First-principles data

| Compound | Space group | System | Functional | Strain-induced change in total energy [meV per atom] | Axial stress under uniaxial loading (tensile positive) [GPa] |
|---|---|---|---|---|---|
| I1 Se8 V2 | I422, tetragonal | +0.75% uniaxial strain along [110] | PET-MAD-S 1.6 (machine-learned potential) | 0.097 | 0.173 |